| Formula | Space group | System | Method | Result |
|---|---|---|---|---|
| LuZnPO | R-3m | - | r²SCAN | magnetization M 0.00 Bohr magnetons per atom |
| YMnAsO | I4mm | - | r²SCAN+rVV10 | magnetization M 0.00 Bohr magnetons per atom |
| YMnSi | P4/nmm | - | r²SCAN | epitaxial strain on iron (001) at the optimal symmetry-conserving lattice match 0.7 %; minimal coincident interface area (MCIA) with Fe(001) at 2% tolerance 16 Å²; in-plane strain for the best simple symmetry-conserving match to the iron (001) substrate 0.7 %; misfit strain for the best simple lattice match to Fe(001) 0.7 % |
| MnCl | I4/mmm | - | r²SCAN+U+rVV10 | cell volume per atom 22.1 Å3/atom |
| BaLa$_2$ZnO$_5$ | #140 | - | r²SCAN | calculated density 6.74 g/cm3; energy above the convex hull of competing phases -18 meV atom⁻¹; cohesive energy E$_c$ 5.91 eV atom⁻¹ |
| Heusler Co2MnSb | Fm-3m | - | r²SCAN | magnetization M 1.50 Bohr magnetons per atom |
| MnNiAl | P4/mmm | - | r²SCAN | calculated density 6.27 g/cm3; cohesive energy E$_c$ 4.23 eV atom⁻¹; DOS at E$_F$ 0.359 per eV per atom |
| Co2FeSi | Fm-3m | - | r²SCAN | cell volume per atom 11.0 Å3/atom |
| K$_3$MoO$_4$F | #160 | - | HSE06 | calculated band-gap energy 6.18 eV |
| antifluorite dilithium telluride | - | partner: Li(001) | r²SCAN | work of adhesion at the interface with Li(001) calculated with the r2SCAN functional 0.29 J/m2 |
| infinite-layer SrCuO$_2$ | - | - | r²SCAN | epitaxial strain on nickel (001) at the optimal symmetry-conserving lattice match 11.0 %; minimal coincident interface area (MCIA) with Ni(001) at 2% tolerance 30 Å²; in-plane strain for the best simple symmetry-conserving match to the nickel (001) substrate 11.0 %; misfit strain for the best simple lattice match to Ni(001) 6.5 % |
| Mn$_5$Co$_2$Al$_3$ | #123 | - | r²SCAN | calculated density 6.10 g/cm3; cohesive energy E$_c$ 3.89 eV atom⁻¹; DOS at E$_F$ 0.44 per eV per atom |